{"formula": "TiCrAs", "sg": "P-62m", "xc": "r2SCAN", "bulk modulus [GPa]": 118}
{"formula": "Fe8Al2Si", "sg": "C2/m", "xc": "r2SCAN", "bulk modulus [GPa]": 149}
{"formula": "double perovskite La2MgIrO6", "xc": "r2SCAN", "bulk modulus [GPa]": 159}
{"formula": "ordered Mg1.5Zn0.5Ag3", "sg": "P4mm", "xc": "r2SCAN", "bulk modulus [GPa]": 81}
{"formula": "In2Se2S", "sg": "P61", "xc": "r2SCAN", "bulk modulus [GPa]": 24}
{"formula": "ScMg2Sn", "sg": "P4/mmm", "xc": "r2SCAN", "bulk modulus [GPa]": 61}
{"formula": "CuMg2GaSe4", "sg": "I-4", "xc": "r2SCAN+rVV10", "bulk modulus [GPa]": 60}
{"formula": "Mn3Co4Si", "sg": "R-3m", "xc": "r2SCAN", "bulk modulus [GPa]": 221}
{"formula": "ordered In1.5Al0.5O3", "sg": "R3", "xc": "r2SCAN", "bulk modulus [GPa]": 189}
{"formula": "NaCl-type protactinium monocarbide", "xc": "PBEsol", "bulk modulus [GPa]": 183}
{"formula": "YSb3Te6", "sg": "P21/m", "xc": "r2SCAN+rVV10", "bulk modulus [GPa]": 29}
{"formula": "wurtzite-derived Zn3WN4", "xc": "r2SCAN", "bulk modulus [GPa]": 162}
{"formula": "LaPdSn", "sg": "P-62m", "xc": "r2SCAN+rVV10", "bulk modulus [GPa]": 92}
{"formula": "LiBiSnTe3", "sg": "Imm2", "xc": "r2SCAN+rVV10", "bulk modulus [GPa]": 39}
{"formula": "LaScTeO6", "sg": "P-31c", "xc": "r2SCAN", "bulk modulus [GPa]": 134}
{"formula": "La5RhIn2", "sg": "Pbam", "xc": "r2SCAN+rVV10", "bulk modulus [GPa]": 46}
{"formula": "LiSrBi", "sg": "Pnma", "xc": "r2SCAN", "bulk modulus [GPa]": 32}
{"formula": "LaB2C2", "sg": "P4/mbm", "xc": "PBEsol", "bulk modulus [GPa]": 173}
{"formula": "Ti7TaC8", "sg": "Fm-3m", "xc": "r2SCAN", "bulk modulus [GPa]": 274}
{"formula": "NaSc3Se4", "sg": "P63/mmc", "xc": "r2SCAN", "bulk modulus [GPa]": 62}
{"formula": "double perovskite YNMO", "xc": "r2SCAN", "bulk modulus [GPa]": 197}
{"formula": "BiMg2FeO6", "sg": "R3", "xc": "r2SCAN+U", "bulk modulus [GPa]": 160}
{"formula": "jeppeite (potassium hexatitanate)", "xc": "r2SCAN+rVV10", "bulk modulus [GPa]": 131}
{"formula": "PaRu2Ga", "sg": "P4/mmm", "xc": "r2SCAN", "bulk modulus [GPa]": 199}
{"formula": "CsSn6Te8", "sg": "C2/m", "xc": "r2SCAN+rVV10", "bulk modulus [GPa]": 25}
{"formula": "Ca4Al2Si2O11", "sg": "C2", "xc": "r2SCAN+rVV10", "bulk modulus [GPa]": 158}
{"formula": "NbRuSi", "sg": "Ima2", "xc": "r2SCAN", "bulk modulus [GPa]": 243}
{"formula": "ErZrMn4Si4", "sg": "P4/mmm", "xc": "r2SCAN", "bulk modulus [GPa]": 149}
{"formula": "SrCa5O6", "sg": "C2/m", "xc": "r2SCAN", "bulk modulus [GPa]": 112}
{"formula": "Ge3As2P", "sg": "C2/m", "xc": "r2SCAN+rVV10", "bulk modulus [GPa]": 35}
{"formula": "TiNb4C4", "sg": "I4/m", "xc": "r2SCAN", "bulk modulus [GPa]": 233}
{"formula": "PdTi2Se4", "sg": "C2/m", "xc": "r2SCAN+rVV10", "bulk modulus [GPa]": 80}